DFT results

1. CuRh2Ca2Si3 (No. 38): r²SCAN permittivity at 633 nm (ε1) -2.4, permittivity at 633 nm (ε2) 17
2. Ga3ZnSc3Ge2 (No. 189): r²SCAN permittivity at 633 nm (ε1) 2.8, permittivity at 633 nm (ε2) 24
3. Ir3Ca2Ge4 (No. 64): r²SCAN permittivity at 633 nm (ε1) 1.3, permittivity at 633 nm (ε2) 15
4. Ga2AuPdLa (No. 129): r²SCAN permittivity at 633 nm (ε1) -6.1, permittivity at 633 nm (ε2) 16
5. TiTa4W3 (Pmmm): r²SCAN permittivity at 633 nm (ε1) -2.3, permittivity at 633 nm (ε2) 15
6. Al8NbHf3 (No. 160): r²SCAN permittivity at 633 nm (ε1) 5.5, permittivity at 633 nm (ε2) 31
7. Al4Fe2Sc (No. 139): r²SCAN permittivity at 633 nm (ε1) 6.1, permittivity at 633 nm (ε2) 18
8. Pd5BaSi3 (No. 63): r²SCAN permittivity at 633 nm (ε1) -3.5, permittivity at 633 nm (ε2) 15
9. BaSrCa2Au (P4/mmm): r²SCAN permittivity at 633 nm (ε1) -7.6, permittivity at 633 nm (ε2) 6.3
10. ZrGaS (No. 129): r²SCAN permittivity at 633 nm (ε1) 5.3, permittivity at 633 nm (ε2) 14
11. TiFeIr4Zn2 (P4/mmm): r²SCAN permittivity at 633 nm (ε1) 15, permittivity at 633 nm (ε2) 31
12. Co5V3 (No. 65): r²SCAN permittivity at 633 nm (ε1) 11, permittivity at 633 nm (ε2) 38
13. Al2Ni5Ge (No. 139): r²SCAN permittivity at 633 nm (ε1) -7.3, permittivity at 633 nm (ε2) 18
14. Mg7Y (No. 187): r²SCAN permittivity at 633 nm (ε1) -21, permittivity at 633 nm (ε2) 13
15. SnZnAg5 (No. 123): r²SCAN permittivity at 633 nm (ε1) -16, permittivity at 633 nm (ε2) 6.4
16. Ga10PtLa3 (No. 47): r²SCAN permittivity at 633 nm (ε1) 0.44, permittivity at 633 nm (ε2) 23
17. AuAgRhLa2 (No. 11): r²SCAN permittivity at 633 nm (ε1) -0.35, permittivity at 633 nm (ε2) 16
18. Ni5Pt2GaSi2 (P4/mbm): r²SCAN permittivity at 633 nm (ε1) -4.4, permittivity at 633 nm (ε2) 23
19. Ni2TiHf (No. 166): r²SCAN permittivity at 633 nm (ε1) 3.5, permittivity at 633 nm (ε2) 22
20. TaFeNi2 (P4/mmm): r²SCAN permittivity at 633 nm (ε1) 13, permittivity at 633 nm (ε2) 32
21. Sn2Al4Ac3 (No. 12): r²SCAN permittivity at 633 nm (ε1) -1.4, permittivity at 633 nm (ε2) 18
22. Zr2Ni2P3 (C2/m): r²SCAN permittivity at 633 nm (ε1) 3.3, permittivity at 633 nm (ε2) 17
23. Zn2PtNi (No. 123): r²SCAN permittivity at 633 nm (ε1) -7.1, permittivity at 633 nm (ε2) 17
24. GaZn2Pt (No. 194): r²SCAN permittivity at 633 nm (ε1) 5.1, permittivity at 633 nm (ε2) 15
25. Pd6HfSc5 (No. 71): r²SCAN permittivity at 633 nm (ε1) -5.0, permittivity at 633 nm (ε2) 5.8
26. Rb3Ag4Br9 (R-3m): r²SCAN+rVV10 permittivity at 633 nm (ε1) 1.3, permittivity at 633 nm (ε2) 0.58
27. Ru10Nb5TiB4 (No. 83): r²SCAN permittivity at 633 nm (ε1) 28, permittivity at 633 nm (ε2) 32
28. In2SrGe (No. 11): r²SCAN permittivity at 633 nm (ε1) -2.1, permittivity at 633 nm (ε2) 25
29. AgCu3 (No. 15): r²SCAN permittivity at 633 nm (ε1) -11, permittivity at 633 nm (ε2) 6.3
30. Bi3SnAu3 (No. 148): r²SCAN+rVV10 permittivity at 633 nm (ε1) -13, permittivity at 633 nm (ε2) 29
31. FeCrV4 (No. 123): r²SCAN permittivity at 633 nm (ε1) 2.7, permittivity at 633 nm (ε2) 26
32. Bi2RhLa (No. 129): r²SCAN+rVV10 permittivity at 633 nm (ε1) -2.4, permittivity at 633 nm (ε2) 12